Calculated properties

At the HSE06 level, a pair made of Mo on the In site and an O interstitial in bixbyite In2O3 in Ia-3, no. 206 (charge 0, spin 1/2, on the In site with 6 O at a mean 2.19 Å, about C1 symmetry, nucleus: In with 6 O at 2.13 to 2.24 Å, 3.42 Å from the atom with the most spin) (remark: the isotropic part lacks core polarization) shows an A(¹¹⁵In) principal value (smallest in magnitude) of 173 MHz, an A(¹¹⁵In) principal value (second largest in magnitude) of 173 MHz and a largest-magnitude principal component of the indium-115 hyperfine interaction of 182 MHz.